Calculations on CB electrons in AgAlSnS₄ [No. 74] with r2SCAN with spin–orbit coupling (remark: The undoped crystal's own electrons and holes change the coefficient by 10 μV/K or more up to 10¹⁸ per cm³ at 900 K, and the second set's often at heavier doping and lower temperature too. Those values hang on the gap, and on giving electrons and holes the same relaxation time. r2SCAN usually makes a gap too narrow. HSE06 gives these bands a gap of 1.41 eV) yield a maximum power factor divided by relaxation time at 300 K with a Seebeck coefficient magnitude of at least 100 μV/K of 1.9 ×10¹⁰ W/(m K² s), a maximum power factor divided by relaxation time at 600 K with a Seebeck coefficient magnitude of at least 100 μV/K of 5.1 ×10¹⁰ W/(m K² s) and a maximum power factor divided by relaxation time at 900 K with a Seebeck coefficient magnitude of at least 100 μV/K of 28 ×10¹⁰ W/(m K² s).

Calculations on holes in SrSn2O3 [Pcca] with HSE06 with spin–orbit coupling yield a maximum power factor divided by relaxation time at 300 K with a Seebeck coefficient magnitude of at least 100 μV/K of 5.2 ×10¹⁰ W/(m K² s).

Calculations on hole-type charge carriers in Sn₃O₄ [No. 55] with HSE06 with spin–orbit coupling yield a peak τ-scaled power factor σS²/τ at 300 K of 7.9 ×10¹⁰ W/(m K² s), a peak τ-scaled power factor σS²/τ at 600 K of 19 ×10¹⁰ W/(m K² s) and a peak τ-scaled power factor σS²/τ at 900 K of 27 ×10¹⁰ W/(m K² s).

Calculations on CB electrons in hexagonal BN with HSE06 with spin–orbit coupling yield a maximum power factor divided by relaxation time at 900 K with a Seebeck coefficient magnitude of at least 100 μV/K of 39 ×10¹⁰ W/(m K² s).